Relaxed structures from a DFT study of these cases:
- a Ga dangling bond (backed by three N) with added OH near the interface of SiO2 on the polar faces of GaN
- a Ga dangling bond (backed by three N) near the interface of SiO2 on the polar faces of GaN

They can include metastable forms and reference structures, such as a clean host or a free molecule. Learned potentials proposed many of the starting structures, and made any amorphous part.

A periodic cell (Ga79H6N75O74Si33, charge -1, net moment 1 μB), relaxed in r2SCAN:
267
Lattice="11.4786 0 0 -0.4415 11.4701 0 0.483 -0.349 25.1699" pbc="T T T"
N 2.294 8.85 0.419
N 8.45 7.206 0.499
N 4.584 11.114 0.59
N 9.371 4.185 0.684
N 6.242 4.881 0.732
N 3.215 5.733 0.7
N 0.108 6.481 0.701
N 5.403 8.012 0.672
N 1.878 0.463 0.831
N 1 3.469 0.834
N 10.699 9.563 0.809
N 7.709 10.355 0.826
N 10.303 1.19 0.892
N 7.186 1.925 0.883
N 4.102 2.723 0.953
Ga 4.064 9.346 1.212
Ga 3.708 0.883 1.345
Ga 8.005 5.435 1.265
Ga 1.871 7.061 1.257
Ga 10.244 7.736 1.25
Ga 7.188 8.55 1.324
Ga 1.018 10.089 1.31
Ga 6.748 0.114 1.382
Ga 8.965 2.432 1.429
Ga 2.754 3.996 1.428
Ga 11.112 4.74 1.356
Ga 4.989 6.203 1.365
Ga 0.553 1.704 1.492
Ga 5.871 3.186 1.52
Ga 9.443 10.888 1.484
N 8.045 5.49 3.246
N 1.888 7.037 3.231
N 10.238 7.769 3.231
N 4.081 9.308 3.203
N 6.743 0.114 3.332
N 3.669 0.882 3.314
N 11.133 4.718 3.307
N 4.976 6.249 3.3
N 7.178 8.531 3.269
N 1.01 10.059 3.264
N 0.571 1.671 3.405
N 8.939 2.431 3.373
N 5.859 3.185 3.428
N 2.756 3.971 3.355
N 9.404 10.838 3.399
Ga 3.206 5.763 3.945
Ga 0.11 6.518 3.901
Ga 8.494 7.255 3.937
Ga 5.402 8.04 3.926
Ga 2.339 8.804 3.924
Ga 10.728 9.534 3.942
Ga 1.901 0.366 3.956
Ga 10.274 1.161 4.016
Ga 7.181 1.891 4.011
Ga 4.074 2.67 3.998
Ga 0.989 3.468 3.99
Ga 9.36 4.232 3.96
Ga 6.302 4.992 3.984
Ga 7.624 10.309 3.976
Ga 4.535 11.069 3.953
N 1.884 0.357 5.896
N 10.271 1.145 5.949
N 7.167 1.896 5.941
N 4.07 2.673 5.939
N 0.987 3.45 5.915
N 9.353 4.227 5.902
N 6.289 4.991 5.925
N 3.221 5.745 5.884
N 0.118 6.514 5.864
N 8.491 7.262 5.892
N 5.415 8.03 5.889
N 2.344 8.802 5.874
N 10.729 9.542 5.886
N 7.624 10.308 5.923
N 4.538 11.068 5.901
Ga 3.644 0.863 6.547
Ga 0.581 1.649 6.546
Ga 8.934 2.43 6.547
Ga 11.13 4.723 6.515
Ga 1.903 7.018 6.514
Ga 10.255 7.777 6.537
Ga 6.738 0.108 6.583
Ga 5.853 3.199 6.556
Ga 2.746 3.976 6.551
Ga 8.04 5.495 6.595
Ga 4.968 6.259 6.593
Ga 7.173 8.532 6.583
Ga 4.104 9.295 6.579
Ga 1.006 10.05 6.563
Ga 9.403 10.808 6.558
N 11.115 4.709 8.445
N 1.933 7.004 8.439
N 6.744 0.11 8.528
N 3.634 0.858 8.478
N 0.595 1.641 8.481
N 8.927 2.424 8.47
N 5.848 3.205 8.495
N 2.719 3.973 8.489
N 10.244 7.775 8.483
N 7.18 8.538 8.537
N 4.121 9.292 8.524
N 1.008 10.035 8.512
N 9.428 10.8 8.504
N 8.018 5.49 8.552
N 4.964 6.25 8.557
Ga 4.058 2.669 9.033
Ga 0.152 6.508 8.995
Ga 10.284 1.156 9.063
Ga 7.165 1.915 9.137
Ga 0.944 3.436 9.12
Ga 9.355 4.199 9.129
Ga 1.885 0.344 9.185
Ga 3.202 5.726 9.21
Ga 8.49 7.268 9.209
Ga 2.355 8.767 9.17
Ga 10.743 9.521 9.204
Ga 7.662 10.323 9.181
Ga 4.517 11.085 9.189
Ga 6.252 4.966 9.25
Ga 5.429 8.026 9.259
N 10.3 1.186 10.946
N 4.02 2.694 10.917
N 0.211 6.512 10.86
N 1.886 0.3 11.145
N 7.157 1.935 11.073
N 0.854 3.442 11.096
N 9.34 4.19 11.066
N 2.389 8.729 11.077
N 7.733 10.362 11.123
N 4.498 11.146 11.135
N 3.203 5.652 11.194
N 8.5 7.251 11.19
N 5.479 8.013 11.22
N 10.776 9.463 11.234
N 6.214 4.931 11.259
Ga 2.657 3.823 11.609
Ga 11.085 4.836 11.564
Ga 6.75 0.143 11.691
Ga 3.627 1.011 11.75
Ga 8.949 2.383 11.679
Ga 5.747 3.088 11.714
Ga 10.338 7.593 11.651
Ga 9.549 10.902 11.695
Ga 0.555 1.557 11.812
Ga 8.011 5.431 11.781
Ga 1.883 6.982 11.797
Ga 7.237 8.611 11.886
Ga 4.11 9.323 11.889
Ga 1.116 9.967 11.858
Ga 4.926 6.263 11.966
O 2.192 2.248 12.96
O 10.653 5.998 13.062
O 10.943 0.254 13.238
O 4.998 2.168 13.226
H 1.66 6.909 13.307
O 6.719 -0.038 13.464
O 9.001 2.024 13.464
O 8.197 5.29 13.581
O 1.451 9.775 13.644
O 7.403 8.995 13.679
O 4.799 6.368 13.806
H 2.352 2.284 13.918
Si 9.623 5.572 14.25
Si 9.841 0.92 14.283
Si 7.075 10.412 14.405
Si 5.022 2.496 14.812
O 8.49 11.155 14.84
Si 2.382 9.528 14.918
O 6.084 3.718 14.955
O 10.161 4.275 15.035
O 3.172 8.112 14.975
O 3.501 10.718 14.99
Si 3.931 6.698 15.122
O 3.515 2.984 15.256
O 2.785 5.517 15.276
O 9.637 6.847 15.263
O 10.624 1.683 15.491
O 1.013 3.505 15.741
O 6.075 10.279 15.697
O 5.413 1.259 15.767
Si 2.514 4.073 15.939
Si 10.913 3.204 15.97
Si 4.723 11.13 15.973
O 7.393 5.881 16.077
Si 6.821 4.353 16.235
O 1.514 9.6 16.28
Si 8.554 6.983 16.44
O 4.771 6.75 16.558
O 7.95 3.32 16.743
O 8.203 8.557 16.657
O 10.495 9.936 16.878
O 5.691 4.459 17.4
O 10.392 3.338 17.521
O 2.734 4.167 17.511
Si 0.497 9.633 17.498
Si 9.013 9.696 17.494
O 4.251 10.843 17.498
O 8.091 11.01 17.71
Si 5.299 5.96 17.894
O 9.155 6.516 17.874
Si 8.857 3.225 18.09
O 0.516 8.206 18.297
O 0.935 10.824 18.53
O 6.633 6.49 18.705
O 8.584 1.851 18.883
Si 2.785 4.906 18.932
Si 4.881 -0.142 19.025
Si 8.009 0.348 19.029
O 4.104 5.854 18.978
O 9.36 9.221 19.015
O 8.397 4.409 19.11
Si 8.169 6.019 19.065
O 6.418 0.321 19.186
O 1.482 5.837 19.165
O 3.984 1.192 19.27
Si 1.001 7.331 19.574
O 2.892 3.685 19.964
O 4.027 10.081 20.007
Si 1.202 -0.114 20.058
O 2.279 8.075 20.222
O 1.645 1.427 20.289
Si 3.125 2.125 20.288
Si 9.439 10.125 20.364
O 8.149 11.095 20.368
O 8.621 6.665 20.465
O 10.697 11.133 20.465
O 11.256 7.143 20.643
Si 2.875 9.401 20.937
O 1.681 10.487 21.058
Si 9.801 7.387 21.305
O 9.528 8.976 21.483
O 3.969 2.207 21.661
O 5.341 0.034 22.325
O 3.248 8.939 22.457
Si 4.83 1.474 22.798
O 9.682 6.764 22.823
O 5.731 8.953 23.389
O 4.92 4.466 23.488
O 11.061 4.583 23.521
O 2.326 5.038 23.54
O 1.129 7.639 23.483
O 6.048 2.232 23.563
O 9.777 2.225 23.596
O 8.362 4.41 23.609
O 6.977 6.559 23.637
O 1.112 1.181 23.708
O 7.781 -0.253 23.781
O 4.277 6.903 23.781
O 8.318 8.633 23.807
Si 2.289 8.697 23.767
Ga 5.593 10.692 23.774
O 9.904 10.651 23.807
O 3.687 1.035 23.931
Ga 0.76 5.892 23.916
Si 8.531 7.049 23.931
O 1.634 10.194 23.856
Si 9.789 3.763 24.032
Ga 6.604 4.001 23.96
Ga 10.848 0.89 24.094
Si 3.775 5.376 24.076
Si 5.736 7.553 24.073
Si 2.303 0.274 24.244
Si 8.438 10.166 24.229
H 7.637 1.544 25.027
H 1.492 3.067 24.981
H 11.127 9.333 24.962
H 4.667 2.399 25.109

A periodic cell (Ga79H6N75O74Si33, charge +2), relaxed in r2SCAN:
267
Lattice="11.4786 0 0 -0.4415 11.4701 0 0.483 -0.349 25.1699" pbc="T T T"
N 2.302 8.851 0.434
N 8.455 7.204 0.514
N 4.594 11.114 0.599
N 9.381 4.186 0.706
N 6.247 4.885 0.747
N 3.222 5.736 0.721
N 0.115 6.482 0.719
N 5.409 8.015 0.684
N 10.707 9.562 0.823
N 7.719 10.358 0.848
N 1.883 0.462 0.854
N 10.316 1.189 0.911
N 7.194 1.927 0.895
N 1.009 3.471 0.86
N 4.107 2.729 0.975
Ga 1.879 7.068 1.249
Ga 10.248 7.737 1.241
Ga 4.071 9.351 1.204
Ga 3.719 0.883 1.326
Ga 8.011 5.435 1.258
Ga 7.195 8.552 1.316
Ga 1.026 10.087 1.304
Ga 6.755 0.115 1.373
Ga 8.974 2.431 1.42
Ga 2.761 4.002 1.438
Ga 11.121 4.742 1.356
Ga 4.999 6.208 1.36
Ga 0.563 1.705 1.499
Ga 5.882 3.189 1.516
Ga 9.454 10.888 1.484
N 1.897 7.05 3.245
N 10.246 7.778 3.242
N 4.09 9.316 3.219
N 6.751 0.12 3.345
N 3.68 0.886 3.324
N 11.146 4.723 3.335
N 8.056 5.498 3.257
N 4.988 6.258 3.311
N 7.188 8.535 3.279
N 1.018 10.065 3.277
N 0.583 1.679 3.436
N 8.947 2.435 3.383
N 5.872 3.191 3.439
N 2.765 3.978 3.388
N 9.416 10.841 3.416
Ga 1.918 0.366 3.937
Ga 9.362 4.237 3.939
Ga 3.218 5.784 3.924
Ga 0.119 6.534 3.876
Ga 8.505 7.261 3.926
Ga 5.413 8.052 3.908
Ga 2.349 8.817 3.918
Ga 10.74 9.539 3.937
Ga 4.545 11.075 3.944
Ga 10.276 1.165 3.999
Ga 7.191 1.895 3.998
Ga 4.092 2.668 3.975
Ga 0.998 3.474 3.993
Ga 6.314 4.998 3.967
Ga 7.633 10.313 3.957
N 1.905 0.36 5.907
N 7.181 1.905 5.948
N 4.095 2.674 5.946
N 9.356 4.236 5.905
N 6.303 4.998 5.93
N 3.236 5.777 5.888
N 0.128 6.535 5.866
N 8.507 7.27 5.905
N 5.427 8.048 5.896
N 2.352 8.822 5.897
N 10.748 9.554 5.906
N 7.634 10.316 5.927
N 4.547 11.081 5.924
N 10.273 1.151 5.961
N 1.002 3.458 5.982
Ga 3.655 0.873 6.539
Ga 0.582 1.612 6.49
Ga 8.94 2.444 6.532
Ga 5.875 3.208 6.537
Ga 2.81 4.003 6.471
Ga 11.111 4.768 6.454
Ga 1.903 7.04 6.493
Ga 10.267 7.792 6.532
Ga 9.407 10.807 6.536
Ga 6.755 0.119 6.558
Ga 8.05 5.507 6.585
Ga 4.995 6.277 6.556
Ga 7.188 8.542 6.557
Ga 4.114 9.304 6.564
Ga 1.017 10.067 6.568
N 11.121 4.732 8.445
N 1.921 7.037 8.44
N 6.761 0.127 8.529
N 3.639 0.881 8.509
N 0.605 1.635 8.505
N 8.934 2.444 8.475
N 5.857 3.215 8.501
N 2.777 4.014 8.478
N 4.997 6.266 8.541
N 10.269 7.782 8.502
N 7.198 8.544 8.534
N 9.434 10.802 8.5
Ga 0.993 3.457 8.65
N 8.041 5.493 8.566
N 4.126 9.302 8.557
N 1.017 10.089 8.564
Ga 10.264 1.156 9.028
Ga 4.085 2.683 9.023
Ga 0.159 6.516 9.023
Ga 7.173 1.93 9.125
Ga 9.372 4.205 9.14
Ga 3.227 5.802 9.143
Ga 2.335 8.792 9.143
Ga 4.547 11.113 9.128
Ga 1.913 0.384 9.249
Ga 6.271 4.972 9.229
Ga 8.509 7.276 9.195
Ga 5.467 8.024 9.205
Ga 10.746 9.534 9.198
Ga 7.669 10.326 9.156
N 10.245 1.164 10.909
N 3.982 2.712 10.934
N 0.223 6.466 10.896
N 7.125 1.942 11.082
N 9.385 4.185 11.089
N 3.218 5.757 11.117
N 2.369 8.764 11.102
N 7.722 10.347 11.111
N 4.524 11.136 11.127
N 8.5 7.26 11.176
N 5.477 8.032 11.239
N 10.789 9.47 11.249
N 1.922 0.39 11.314
N 6.211 4.935 11.255
Ga 2.767 3.995 11.511
Ga 4.121 9.323 11.501
Ga 6.796 0.142 11.704
Ga 8.923 2.393 11.675
Ga 5.742 3.103 11.745
Ga 10.335 7.598 11.676
Ga 9.505 10.864 11.669
Ga 3.738 1.008 11.791
Ga 11.046 4.875 11.755
Ga 8.014 5.445 11.768
Ga 1.871 6.998 11.82
Ga 0.381 1.416 11.876
Ga 7.263 8.607 11.904
Ga 1.094 9.999 11.927
N 0.842 3.355 11.962
Ga 4.952 6.266 11.984
O 1.816 3.407 13.127
O 10.585 6.141 13.1
O 10.939 0.276 13.221
O 4.838 2.093 13.207
H 1.688 6.861 13.327
O 8.953 1.993 13.439
O 6.659 -0.103 13.455
O 8.152 5.349 13.562
O 7.378 8.971 13.689
O 1.454 9.763 13.671
O 4.784 6.321 13.795
H 1.336 3.553 14.019
Si 9.809 0.927 14.285
Si 9.553 5.643 14.278
Si 7.051 10.388 14.425
Si 4.956 2.467 14.821
O 8.483 11.137 14.789
O 6.081 3.651 14.858
O 10.137 4.281 14.91
O 3.218 8.124 14.854
Si 2.384 9.515 14.954
O 3.513 10.695 14.964
Si 3.951 6.712 15.133
O 3.502 3.015 15.293
O 9.605 6.865 15.32
O 10.624 1.719 15.44
O 2.805 5.549 15.356
O 0.988 3.586 15.547
O 6.066 10.275 15.714
O 5.39 1.24 15.752
Si 10.877 3.253 15.908
Si 2.508 4.093 15.979
O 7.365 5.867 16.036
Si 4.704 11.115 15.997
Si 6.779 4.338 16.164
O 1.54 9.537 16.312
O 4.804 6.825 16.536
Si 8.493 6.983 16.48
O 7.917 3.33 16.701
O 8.159 8.558 16.677
O 10.501 9.873 16.85
O 5.59 4.458 17.267
O 10.368 3.406 17.442
Si 0.489 9.585 17.521
Si 9.023 9.676 17.502
O 4.207 10.835 17.501
O 2.507 4.1 17.554
O 8.122 11.007 17.674
Si 5.26 5.948 17.855
O 9.099 6.502 17.894
Si 8.834 3.234 18.049
O 0.51 8.156 18.301
O 0.906 10.79 18.539
O 6.586 6.419 18.697
O 8.607 1.843 18.807
O 4.024 5.827 18.876
Si 4.884 -0.158 19.038
Si 8.021 0.345 18.989
Si 2.714 4.875 18.959
O 9.378 9.221 19.02
O 6.428 0.306 19.122
O 8.37 4.381 19.098
Si 8.127 5.987 19.09
O 3.998 1.175 19.302
O 1.434 5.808 19.252
Si 0.978 7.321 19.615
O 2.923 3.668 19.981
O 4.049 10.055 20.008
Si 1.198 -0.128 20.069
O 2.263 8.074 20.236
O 1.635 1.419 20.27
Si 3.121 2.104 20.311
O 8.154 11.114 20.337
Si 9.428 10.125 20.376
O 8.581 6.64 20.481
O 10.705 11.103 20.508
O 11.218 7.175 20.665
Si 2.884 9.395 20.942
O 1.709 10.5 21.062
Si 9.757 7.388 21.315
O 9.446 8.971 21.493
O 3.935 2.191 21.7
O 5.354 0.042 22.32
O 3.253 8.937 22.465
Si 4.832 1.471 22.815
O 9.669 6.759 22.832
O 5.731 8.951 23.396
O 4.924 4.466 23.504
O 11.067 4.578 23.541
O 1.131 7.636 23.502
O 6.047 2.231 23.587
O 9.771 2.217 23.633
O 8.37 4.418 23.639
O 2.327 5.025 23.568
O 1.126 1.189 23.734
O 6.971 6.55 23.653
O 7.791 -0.252 23.805
O 4.271 6.905 23.802
O 8.31 8.625 23.845
Si 2.294 8.695 23.769
O 9.918 10.641 23.834
Ga 5.606 10.692 23.758
Ga 0.763 5.89 23.915
Si 8.525 7.039 23.942
O 1.634 10.189 23.88
O 3.712 1.008 23.968
Si 9.795 3.761 24.044
Ga 6.609 4.001 23.957
Ga 10.861 0.885 24.095
Si 3.777 5.374 24.086
Si 5.734 7.552 24.077
Si 8.447 10.162 24.242
Si 2.312 0.269 24.257
H 7.644 1.546 25.037
H 1.505 3.069 25.005
H 11.134 9.336 24.976
H 4.672 2.414 25.128

A periodic cell (Ga79H6N75O74Si33, charge +1, net moment 1 μB), relaxed in r2SCAN:
267
Lattice="11.4786 0 0 -0.4415 11.4701 0 0.483 -0.349 25.1699" pbc="T T T"
N 2.312 8.854 0.424
N 8.466 7.206 0.508
N 4.607 11.116 0.591
N 9.391 4.187 0.689
N 6.261 4.886 0.734
N 3.235 5.739 0.704
N 0.126 6.486 0.705
N 5.42 8.019 0.674
N 1.896 0.462 0.841
N 1.021 3.473 0.839
N 10.717 9.566 0.819
N 7.733 10.361 0.843
N 10.326 1.191 0.897
N 7.209 1.928 0.886
N 4.122 2.727 0.957
Ga 1.89 7.069 1.244
Ga 10.261 7.739 1.242
Ga 4.081 9.352 1.203
Ga 3.73 0.884 1.325
Ga 11.132 4.744 1.345
Ga 8.025 5.436 1.256
Ga 7.207 8.555 1.316
Ga 1.036 10.09 1.306
Ga 6.768 0.117 1.375
Ga 8.988 2.434 1.42
Ga 2.775 4.002 1.419
Ga 5.012 6.209 1.353
Ga 0.574 1.707 1.487
Ga 5.895 3.19 1.508
Ga 9.466 10.893 1.487
N 8.072 5.498 3.249
N 1.908 7.053 3.231
N 10.259 7.78 3.236
N 4.102 9.318 3.21
N 6.765 0.121 3.34
N 3.691 0.885 3.312
N 11.157 4.726 3.309
N 5.005 6.261 3.297
N 7.203 8.539 3.275
N 1.03 10.069 3.273
N 0.594 1.679 3.411
N 8.965 2.438 3.376
N 5.889 3.192 3.425
N 2.783 3.981 3.359
N 9.43 10.846 3.414
Ga 1.925 0.375 3.941
Ga 9.383 4.239 3.944
Ga 3.231 5.784 3.913
Ga 0.131 6.53 3.878
Ga 8.519 7.262 3.928
Ga 5.427 8.054 3.906
Ga 2.359 8.819 3.917
Ga 10.752 9.54 3.941
Ga 4.557 11.077 3.943
Ga 10.298 1.171 4.009
Ga 7.208 1.899 3.997
Ga 4.105 2.671 3.965
Ga 1.012 3.476 3.971
Ga 6.33 4.999 3.963
Ga 7.648 10.316 3.962
N 1.909 0.373 5.901
N 7.199 1.907 5.942
N 4.111 2.672 5.92
N 1.019 3.463 5.914
N 9.38 4.237 5.902
N 6.323 5 5.919
N 3.249 5.783 5.863
N 0.14 6.528 5.857
N 8.521 7.271 5.902
N 5.443 8.052 5.887
N 2.362 8.828 5.889
N 10.758 9.553 5.904
N 7.651 10.32 5.926
N 4.561 11.081 5.915
N 10.299 1.159 5.963
Ga 3.664 0.877 6.528
Ga 0.608 1.66 6.525
Ga 8.96 2.447 6.539
Ga 5.886 3.209 6.528
Ga 2.802 3.998 6.455
Ga 11.155 4.741 6.478
Ga 5.007 6.275 6.545
Ga 1.912 7.038 6.484
Ga 10.285 7.785 6.535
Ga 9.427 10.818 6.543
Ga 6.768 0.123 6.558
Ga 8.073 5.502 6.587
Ga 7.204 8.543 6.56
Ga 4.126 9.305 6.561
Ga 1.027 10.078 6.566
N 2.832 4.023 8.391
N 11.152 4.719 8.428
N 1.927 7.038 8.427
N 6.771 0.129 8.526
N 3.648 0.877 8.49
N 0.626 1.667 8.499
N 8.951 2.445 8.48
N 5.882 3.215 8.488
N 5.023 6.274 8.523
N 10.281 7.78 8.504
N 7.212 8.548 8.534
N 4.136 9.301 8.549
N 9.448 10.811 8.504
N 8.06 5.49 8.566
N 1.025 10.092 8.557
Ga 10.299 1.171 9.034
Ga 4.102 2.686 8.99
Ga 1.053 3.491 8.972
Ga 0.167 6.495 9.023
Ga 7.19 1.934 9.127
Ga 9.412 4.21 9.141
Ga 3.249 5.797 9.107
Ga 2.34 8.79 9.132
Ga 4.551 11.117 9.122
Ga 1.909 0.399 9.236
Ga 6.286 4.972 9.223
Ga 8.521 7.273 9.198
Ga 5.478 8.024 9.204
Ga 10.755 9.533 9.197
Ga 7.681 10.332 9.157
N 10.247 1.165 10.92
N 3.956 2.716 10.902
N 0.214 6.451 10.902
N 7.111 1.951 11.082
N 9.401 4.184 11.097
N 3.198 5.71 11.076
N 2.369 8.757 11.091
N 7.716 10.346 11.113
N 4.515 11.138 11.118
Ga 2.529 3.925 11.217
N 8.498 7.254 11.183
N 5.465 8.015 11.237
N 10.785 9.465 11.248
N 1.909 0.386 11.309
N 6.21 4.935 11.251
Ga 4.12 9.32 11.485
Ga 6.785 0.149 11.696
Ga 8.915 2.395 11.675
Ga 5.693 3.115 11.722
Ga 10.337 7.586 11.677
Ga 9.504 10.864 11.669
Ga 3.719 1.025 11.768
Ga 11.074 4.849 11.794
Ga 8.016 5.433 11.774
Ga 1.885 6.968 11.791
Ga 0.379 1.423 11.907
Ga 7.252 8.598 11.9
Ga 1.095 9.992 11.911
Ga 4.9 6.225 11.97
N 0.858 3.328 12.165
O 10.592 6.134 13.12
O 10.921 0.275 13.242
O 4.823 2.1 13.199
O 1.798 3.291 13.307
H 1.716 6.862 13.303
O 6.644 -0.111 13.448
O 8.942 2.002 13.445
O 8.165 5.316 13.571
O 7.373 8.969 13.687
O 1.433 9.749 13.663
O 4.741 6.335 13.791
H 1.277 3.38 14.149
Si 9.789 0.933 14.295
Si 9.559 5.634 14.292
Si 7.037 10.385 14.418
Si 4.928 2.467 14.811
O 8.458 11.144 14.802
O 6.042 3.663 14.879
O 3.162 8.105 14.898
Si 2.357 9.51 14.948
O 3.501 10.677 14.948
O 10.149 4.299 14.977
Si 3.908 6.693 15.135
O 3.485 2.986 15.336
O 9.578 6.875 15.319
O 2.771 5.525 15.375
O 10.58 1.721 15.473
O 5.384 1.23 15.728
O 0.964 3.543 15.73
O 6.049 10.265 15.709
Si 10.847 3.243 15.979
Si 2.499 4.072 16.018
O 7.339 5.868 16.042
Si 4.688 11.111 15.976
Si 6.747 4.341 16.179
O 1.508 9.582 16.307
O 4.766 6.809 16.544
Si 8.471 6.982 16.48
O 7.881 3.328 16.72
O 8.137 8.557 16.691
O 10.471 9.891 16.856
O 5.584 4.468 17.307
O 10.314 3.386 17.506
Si 0.464 9.608 17.516
Si 8.995 9.683 17.506
O 4.183 10.846 17.484
O 2.605 4.102 17.592
O 8.091 11.012 17.69
Si 5.242 5.962 17.871
O 9.082 6.493 17.893
Si 8.776 3.233 18.082
O 0.495 8.175 18.292
O 0.879 10.806 18.544
O 6.572 6.459 18.696
O 8.541 1.847 18.849
O 4.037 5.851 18.934
Si 4.843 -0.143 19.019
Si 7.98 0.34 19.007
Si 2.728 4.892 18.987
O 9.359 9.229 19.024
O 6.389 0.299 19.134
O 8.311 4.391 19.12
Si 8.102 6.002 19.093
O 1.431 5.821 19.226
O 3.966 1.2 19.277
Si 0.964 7.328 19.597
O 2.892 3.691 20.03
O 3.998 10.078 19.994
Si 1.171 -0.117 20.075
O 2.244 8.078 20.232
O 1.623 1.425 20.287
Si 3.106 2.118 20.313
Si 9.407 10.133 20.378
O 8.118 11.102 20.351
O 8.566 6.657 20.481
O 10.67 11.132 20.501
O 11.205 7.169 20.646
Si 2.854 9.402 20.938
O 1.664 10.492 21.068
Si 9.752 7.393 21.31
O 9.455 8.977 21.492
O 3.948 2.181 21.686
O 5.373 0.037 22.313
O 3.25 8.946 22.453
Si 4.845 1.465 22.803
O 9.673 6.763 22.824
O 5.741 8.954 23.382
O 4.937 4.474 23.487
O 11.074 4.585 23.524
O 1.14 7.637 23.489
O 6.055 2.233 23.572
O 9.79 2.22 23.609
O 8.378 4.412 23.619
O 2.339 5.032 23.55
O 6.983 6.555 23.646
O 1.137 1.187 23.72
O 7.804 -0.25 23.796
O 4.282 6.911 23.787
O 8.319 8.63 23.839
Si 2.3 8.697 23.765
O 9.928 10.643 23.82
Ga 5.618 10.692 23.759
Ga 0.774 5.892 23.909
Si 8.535 7.045 23.94
O 1.635 10.189 23.871
O 3.721 1.003 23.951
Si 9.805 3.762 24.031
Ga 6.618 4.003 23.95
Ga 10.871 0.887 24.089
Si 3.79 5.379 24.073
Si 5.745 7.557 24.07
Si 2.32 0.267 24.249
Si 8.46 10.166 24.24
H 7.662 1.544 25.029
H 1.514 3.069 24.985
H 11.145 9.341 24.972
H 4.692 2.405 25.111
